Computed values

1. CuPF<sub>4</sub> in Cmmm, orthorhombic, under 12 GPa pressure: GGA-PBEsol average DOS within approximately ±0.2 eV of the Fermi level 0.427 states/eV per atom, spin polarization near E<sub>F</sub> -66.81 %, max. atomic spin moment m<sub>s</sub> 0.206 μB
2. In3AlN2Sb2 in Pmm2, -2.4% uniaxial strain along [010], other dimensions held: GGA-PBEsol average DOS within approximately ±0.2 eV of the Fermi level 0.361 states/eV per atom, energy difference ΔE with respect to the unstrained lattice 5.056 meV per atom, stress along the uniaxial loading direction (positive for tension) -2.933 GPa
3. TaSnS<sub>3</sub>Se, isolated sheet, under an in-plane biaxial strain of +2%: GGA-PBE average DOS within approximately ±0.2 eV of the Fermi level 0.344 states/eV per atom
4. ZrSi<sub>3</sub>C<sub>2</sub>Ge<sub>2</sub> in R3m, rhombohedral, under 12 GPa pressure: GGA-PBE average DOS within approximately ±0.2 eV of the Fermi level 0.334 states/eV per atom
5. HfTiB<sub>2</sub> in P2<sub>1</sub>/m, monoclinic, (001) biaxial strain, ε<sub>∥</sub> = +1%, ε<sub>⊥</sub> = 0: AM05 average DOS within approximately ±0.2 eV of the Fermi level 0.518 states/eV per atom
6. CoAl (cobalt aluminide) in P2<sub>1</sub>3, cubic, (111) biaxial strain, ε = +1.2%: GGA-PBEsol average DOS within approximately ±0.2 eV of the Fermi level 0.806 states/eV per atom, energy difference ΔE with respect to the unstrained lattice 3.161 meV per atom, average in-plane stress (σ<sub>xx</sub> + σ<sub>yy</sub>)/2 (tensile > 0) 3.546 GPa
7. WVS2Se2 in P3m1, -1% biaxial strain in the (0001) plane: PBE+D3(BJ) average DOS within approximately ±0.2 eV of the Fermi level 0.249 states/eV per atom, spin polarization near E<sub>F</sub> -36.06 %, max. atomic spin moment m<sub>s</sub> 0.720 μB, energy difference ΔE with respect to the unstrained lattice 2.779 meV per atom, average in-plane stress (σ<sub>xx</sub> + σ<sub>yy</sub>)/2 (tensile > 0) -2.371 GPa
8. Nb<sub>2</sub>Ru<sub>4</sub>CuAl<sub>3</sub> in Amm2, orthorhombic, (010) biaxial strain, ε = -1.6%: r²SCAN average DOS within approximately ±0.2 eV of the Fermi level 0.514 states/eV per atom, energy difference ΔE with respect to the unstrained lattice 8.580 meV per atom, average in-plane stress (σ<sub>xx</sub> + σ<sub>yy</sub>)/2 (tensile > 0) -6.075 GPa
9. Co<sub>2</sub>CrGa Heusler alloy: GGA-PBEsol average DOS within approximately ±0.2 eV of the Fermi level 1.007 states/eV per atom, average v<sub>F</sub> 1.306 10⁵ m/s, spin polarization near E<sub>F</sub> 94.78 %, modulus of rigidity (Hill average) 83.81 GPa, E<sub>Hill</sub> 224.0 GPa, elastic modulus C<sub>11</sub> 272.9 GPa
10. WRu4Ir in Amm2, -3.6% uniaxial strain along [100], other dimensions held: GGA-PBEsol average DOS within approximately ±0.2 eV of the Fermi level 0.780 states/eV per atom, energy difference ΔE with respect to the unstrained lattice 41.20 meV per atom, stress along the uniaxial loading direction (positive for tension) -27.52 GPa
11. HfZrNbSe<sub>6</sub>, isolated sheet, under an in-plane biaxial strain of +0.75%: WC (remark: doubtful) average DOS within approximately ±0.2 eV of the Fermi level 0.526 states/eV per atom
12. hcp La in P63/mmc, +2.4% uniaxial strain along [11-20]: GGA-PBEsol average DOS within approximately ±0.2 eV of the Fermi level 1.835 states/eV per atom, average v<sub>F</sub> 3.540 10⁵ m/s, stress along the uniaxial loading direction (positive for tension) 0.848 GPa